{"compound": "cubic GeSe", "method": "DFT-LDA", "longitudinal sound speed in the polycrystalline material [km s⁻¹]": 4.881, "isotropic aggregate VS [km s⁻¹]": 2.953, "Debye temperature ΘD from the average sound velocity [K]": 347.6}
{"compound": "monoclinic Al₂GaBN₄", "space_group": "Pm", "method": "DFT (PBE)", "average volume per atom [A^3/atom]": 9.7}
{"compound": "monoclinic ordered PbGeSe₁.₅Te₁.₅", "space_group": "Cm", "system": "(001) plane strained biaxially by +3%", "method": "r2SCAN+rVV10", "N(E) within ~0.2 eV of EF [states/eV per atom]": 0.527}
{"compound": "cubic Na₃OI", "space_group": "Pm3̄m", "method": "HSE06@PBE", "calculated band gap [eV]": 3.48}